Computed values

Compound, Space group, Case, Functional, Transition level above valence band (+1/0) [eV]
disilicon dinitride oxide (Si₂N₂O), "Cmc2₁, orthorhombic", pair made of H in an interstitial position and a substitutional B impurity at the Si site, PBE0, 0.52